Simulation summary

Task: estimate the r2SCAN result for (111) cleavage of RuTi [#221] (cut between atomic planes 0.89 Å apart, with Ti outermost on one side and Ru on the other) (remark: r2SCAN probably overstates the clean faces' magnetism).
Answer: largest atomic magnetic moment (at a rigid opening of 2.6 Å) 0.20 μB, largest atomic magnetic moment (at a rigid opening of 3.6 Å) 0.18 μB and largest atomic magnetic moment (rigidly separated, far apart) 0.24 μB

Q: What does PBEsol ΔSCF on r²SCAN+rVV10 geometries give for a surface Hf atom (bonded to 8 O; 2.1 Å below the adsorbate-free surface's top heavy atom) beside reacted F2 (split into 2 × F (on Hf)) on hydroxylated monoclinic HfO2(-111), with 2.3 terminal OH, 2.3 bridging OH and 2.3 H2O per nm² (coverage 0.76 per nm²) (remark: its lab check passed, but had no case like this; its calibration, in a metal, may not carry over; other products may be lower; less sure for a transition metal in a compound)?
A: The core-level Hf 4f7/2 binding energy (from the vacuum level of the adsorbate-free surface, calibrated to one measured line) is 20.66 eV.

Q: What does LAK on r²SCAN geometries give for an O atom (bonded to 1 Ga and 3 Zn; 2.69 Å from the defect) at an O vacancy holding one H (charge +1; as H on metal; the missing O was bonded to 2 Ga and 2 Zn; nearest metals Ga at 1.8 Å, Ga at 1.9 Å, Zn at 2.5 Å, Zn at 2.7 Å and Zn at 3.3 Å) in amorphous oxide with a metal composition of In:Ga:Zn = 1:1:4 (remark: such values missed their lab check; a learned potential made the glass; includes a lasting rearrangement of the glass)?
A: The quadrupole coupling C_Q of ¹⁷O is -1.68 MHz.

Task: estimate the r²SCAN+rVV10 result for the band of the bend of CH bonded to two C and Hf (mixed with the C-C stretch of CH bonded to two C and Hf; the 3rd highest in wavenumber of 6 such; 6 modes per cell) at the reacting site after the step Si-H* + Hf(MeCp)2Me(OMe) → Si-Hf(MeCp)2(OMe)* + CH4 on Si(100)-(2×1), with one H on each dimer atom (1.2 nm² cell) (remark: not checked against measurements; the product may have lower forms).
Answer: infrared intensity (per cell, field normal to the surface) 5.2 km/mol

Task: estimate the HSE06 result for an O vacancy near the interface of amorphous La2O3 on amorphous HfO2 (3.2 Å into the amorphous HfO2 from interface 2, at a site bonded to 3 Hf) (remark: one site in one model; the glass itself may hold the carrier; this method missed its lab check; includes rebonding).
Answer: vertical level above valence band of amorphous La2O3 (charge -1 to -2) 4.96 eV, relaxation energy after the vertical transition (charge -1 to -2) 0.76 eV, vertical level above valence band of amorphous La2O3 (charge -2 to -1) 3.28 eV, relaxation energy after the vertical transition (charge -2 to -1) 0.92 eV and mass-weighted displacement ΔQ between the charge states (-1/-2) 8.7 amu^½ Å

Task: estimate the DD-r²SCAN result for Fe on Ga's site next to Zn on Ga's site in beta-Ga2O3 [C2/m] (in its lowest form at each charge) (remark: the spin is unsure; not checked against measurements).
Answer: relaxation volume (charge +1, Fermi level at the valence band top) -0.6 Å³ and relaxation volume (charge +1, Fermi level at the conduction band bottom) 6.6 Å³

Task: estimate the LAK on r²SCAN geometries result for a Zn atom (bonded to 5 O; to 4 O without the defect; 3.97 Å from the defect) at an O vacancy holding two H (charge 0; as two H on metals; the missing O was bonded to 4 In; nearest metals In at 2.2 Å, In at 2.3 Å, In at 2.4 Å, In at 2.8 Å and Zn at 3.0 Å) in amorphous oxide with a metal composition of In:Ga:Zn = 2:1:3 (remark: such values missed their lab check; a learned potential made the glass).
Answer: quadrupole coupling C_Q of ⁶⁷Zn -32.5 MHz

Q: What does rev-vdW-DF2 give for the step (CH3)2NNH2* → N(CH3)2* + NH2* on the (111) surface of iridium precovered with 1.9 (EtCp) per nm² (1.61 nm² cell) (remark: this method missed its lab check on clean surfaces' barriers; any barrier to entering the layer is left out)?
A: The energy of the transition state relative to the gas-phase reactant is -1.06 eV.